Se in 3 µm thick Si doped to 1.2 × 10¹⁵ cm⁻³ / VASP (PBE, one k-point) / log₁₀ J_d -16.7 A/cm²